Computed values

formula; symmetry; theory; remark; result
Cd2Zn3Se4Te; Imm2; vdW-DF-C09; -; calculated direct band gap 0.595 eV
NbWMo2Si8; Pmmm; HSEsol; -; calculated Eg 0.00 eV
GaAl2P2As; P3m1; PET-MAD-S 1.6+D3(BJ) (machine-learned potential); -; mean atomic volume 20.9 A^3/atom
PdNiAs; P-62m; r2SCAN meta-GGA; -; "DOS near EF (about ±0.4 eV) 0.538 states/eV per atom; maximum zone-centre phonon frequency ω_max of the modelled cell 242.2 cm^-1"
ordered Ge0.2Si0.8C; Imm2; PET-OMAD-S (machine-learned potential); without LO-TO splitting; maximum zone-center phonon frequency (no LO-TO splitting) 866 cm^-1
InGa2Al2Sb5; R3m; r2SCAN meta-GGA; -; calculated direct band gap 0.447 eV
La3YO; Pm-3m; r2SCAN meta-GGA; -; "volumetric mass density 6.187 g/cc; avg. NN distance rNN 2.811 Å; unit cell dimension a 5.193 Å; mean interatomic distance between lanthanum and its 2 nearest neighbouring atoms 2.596 Å; mean interatomic distance between yttrium and its 2 nearest neighbouring atoms 3.672 Å"
3R-silver gallium oxide; -; AFQMC; -; E_coh per atom 4.256 eV/atom